First-principles data

PET-MAD, on structures that it relaxed and DFT didn't run on VTiNaO₄(001) surface (Pnma, orthorhombic) (remark: on (001), next to V) finished: NH₃ dissociation barrier starting from the gas-phase molecule, with energies and relaxed structures from a machine-learned interatomic potential = 1.20 eV, energy barrier for NH₃(ads) dissociation from a machine learning force field (MLFF), with structures optimised by the same model = 1.90 eV, E_TS for NH₃ dissociation (relaxed and evaluated with an ML potential) = 1.20 eV, MLIP energy of adjacent coadsorbed NH₃ fragments (MLIP-relaxed structures) = 0.39 eV
PET-MAD, on structures that it relaxed and DFT didn't run on Ba4ZnO (Cmcm), (310) surface (remark: on (310), next to Ba) finished: NH₃ dissociation barrier starting from the gas-phase molecule, with energies and relaxed structures from a machine-learned interatomic potential = 0.31 eV, energy barrier for NH₃(ads) dissociation from a machine learning force field (MLFF), with structures optimised by the same model = 0.92 eV, E_TS for NH₃ dissociation (relaxed and evaluated with an ML potential) = 0.31 eV
PET-MAD, on structures that it relaxed and DFT didn't run on Li4SrO (P4/nmm), (110) surface (remark: on (110), N next to Sr, H to O and Sr) finished: NH₃ dissociation barrier starting from the gas-phase molecule, with energies and relaxed structures from a machine-learned interatomic potential = 0.01 eV, energy barrier for NH₃(ads) dissociation from a machine learning force field (MLFF), with structures optimised by the same model = 0.58 eV, E_TS for NH₃ dissociation (relaxed and evaluated with an ML potential) = 0.01 eV
PET-MAD, on structures that it relaxed and DFT didn't run on Co₉Se₆S₂(110) surface (Fm3̄m, cubic) (remark: on (110), N next to Co, H to S) finished: NH₃ dissociation barrier starting from the gas-phase molecule, with energies and relaxed structures from a machine-learned interatomic potential = 1.06 eV, energy barrier for NH₃(ads) dissociation from a machine learning force field (MLFF), with structures optimised by the same model = 2.20 eV, E_TS for NH₃ dissociation (relaxed and evaluated with an ML potential) = 1.06 eV, MLIP energy of adjacent coadsorbed NH₃ fragments (MLIP-relaxed structures) = 0.77 eV